Simulation summary

AlAgO2 (P63/mmc, #194) by OFR2 → calculated smallest direct gap 2.689 eV